DFT results

VASP (LDA) gives 25 nm of Si with 4×10²⁰ cm⁻³ As on 3×10¹⁷ cm⁻³ B, after 0.0015 s at 1250 °C with 5 times the interstitials an extent of dopant drive-in of 2.74 nm, a sheet resistance Rs of 216 Ω/sq, a dopant profile abruptness at the junction of 0.389 nm/decade and an activated dopant concentration at the surface of 27.0 10¹⁹ cm⁻³.

Our DFT code (PBEsol) predicts that Si (top layer: 32 nm, As 4×10²⁰ cm⁻³, substrate: In 4×10¹⁸ cm⁻³, anneal: 0.06 s at 1188 °C) has an extent of dopant drive-in of 3.60 nm, a sheet resistance Rs of 199 Ω/sq, a dopant profile abruptness at the junction of 0.644 nm/decade and an activated dopant concentration at the surface of 18.7 10¹⁹ cm⁻³.